* gas-phase reaction TiMe4 + HF → TiMe3F + CH4: ωB97M(2)//PBE0-D3(BJ) (remark: not checked against measurements; the reactants first form a complex; the barrier from the reactants' complex may be much higher) one-step enthalpic barrier at 298 K, measured from the isolated reactants -8.8 kJ mol⁻¹
* gas-phase reaction CH3CH(CH3)CHC(CH3)CH3 → Hdmpd + H2, Hdmpd: 2,4-dimethyl-1,3-pentadiene: RPBE//PBE0-D3(BJ) (remark: the same calculation in ωB97M-V missed its lab check on main-group barriers) single-step activation enthalpy at 298 K 237.1 kJ mol⁻¹
* gas-phase reaction PH2(OiPr) → PH + iPrOH: CCSD(T)//PBE0-D3(BJ) (remark: not checked against measurements; the products need a change of spin) single-step enthalpy barrier at 298 K 261.2 kJ mol⁻¹
* gas-phase reaction Nb(CH3O)5 → Nb(CH3O)3(HCHO) + CH3OH: rev-vdW-DF2//PBE0-D3(BJ) (remark: the same calculation in ωB97M-V missed its lab check on main-group barriers) single-step activation enthalpy at 298 K 158.9 kJ mol⁻¹
* gas-phase reaction MoCl5 + SiH(OSiH3)3 → Mo(Si(OSiH3)3)Cl4 + HCl, second reactant: a molecular model of a hydride; surface modeled: silica: PW6B95-D3(BJ)//ωB97X-D3(BJ) (remark: not checked against measurements; another of the model's groups binds in the highest saddle, which may lie too low) ΔH‡(298 K) relative to separated reactants on the doublet surface 45.9 kJ mol⁻¹
* formation of CH3Si(CH3)2SiH3 from SiH(CH3)3 and SiH2 via gas-phase insertion: r²SCAN-D4//ωB97X-D3(BJ) (remark: the same calculation in ωB97M-V missed its lab check on activation energies; a lower saddle may exist) Δ‡H at 298 K (singlet PES, referenced to separated reactants) -93.7 kJ mol⁻¹
* gas-phase reaction AlCl2(OiPr) → AlCl2(OH) + propene: PBE0-D3(BJ) (remark: not checked against measurements) single-step enthalpy barrier at 298 K 241.7 kJ mol⁻¹, entropy change from reactants to transition state at 298 K and 1 bar, one step 13 J/(mol K)
* the gas-phase reaction HfCpCl3 + SiH3NHSiH3 → Hf(N(SiH3)2)Cl3 + CpH, second reactant: a molecular model of an imide bridge; surface modeled: silicon nitride: ωB97M-V//ωB97X-D3(BJ) (remark: not checked against measurements; another of the model's groups binds in the highest saddle, which may lie too low) Δ‡H at 298 K (singlet PES, referenced to separated reactants) 120.1 kJ mol⁻¹